Computed values

At the ωB97M-V/SMD//B3LYP-D4 with no outer waters level, [Zn(C2H8N2)3]2+ (solvent: water) (octahedral, singlet, ligand bound by 6 amine N; ligand, in any protonation state: ethylenediamine) shows a Zn partial atomic charge (IAO) of 1.50 e, a mean intrinsic atomic orbital charge per ethylenediamine ligand of 0.17 e and an IAO partial charge of the most positively charged hydrogen atom of 0.322 e.